Calculated properties

compound & space group & case & theory & remark & ⁹¹Zr isotropic hyperfine coupling constant [MHz] \\
\hline
monoclinic ZrO2 & P21/c & Nb on Zr's site next to a vacancy of O, charge -2, spin 1/2, on the O site with 4 Zr at a mean 2.21 Å, about C1 symmetry, nucleus: Zr with 7 O at 2.05 to 2.28 Å, 3.47 Å from the atom with the most spin & PBEsol on HSE06 geometries & hardly checked against measurements for such a metal; the isotropic part is numerically unsure by about 3 MHz; the isotropic part lacks core polarization & -9.57 \\